When TiGeSi2O8 (space group C2) is calculated with MACE-MPA-0 (machine-learned potential), the isotropic shear modulus μ (Hill approximation) is 26.66 GPa, the Young's modulus (Voigt–Reuss–Hill average) is 53.75 GPa, the highest zone-center phonon frequency of the computed cell is 1039 cm^-1, the Hill-averaged Poisson ratio is 0.008, the polycrystalline longitudinal sound velocity is 4.615 km s⁻¹ and the v<sub>t</sub> (polycrystal) is 3.250 km s⁻¹. We ran PET-OMAD-S (machine-learned potential) on a nanosheet of GeSb<sub>2</sub>SeTe<sub>3</sub> (space group R3m) (1L nanosheet) (remark: doubtful: it includes the strain energy of another functional's geometry) and found that its formation energy from the elements is -0.11 eV/atom. We ran PBEsol on the neutral point defect v<sub>Cu</sub> (16-fold site) in C15b ZrCu<sub>5</sub> (cell size N<sub>atoms</sub> = 24) and found that its density of states N(E) averaged over approximately E<sub>F</sub> ± 0.4 eV is 0.503 states/eV per atom. When CoPdNi (space group P3m1) is calculated with PBEsol, the unit-cell edge length a is 2.591 Å, the length of lattice vector c is 6.202 Å, the crystal density is 10.32 g/cm^3, the mean nearest-neighbor separation is 2.470 Å and the minimum interatomic distance is 2.410 Å.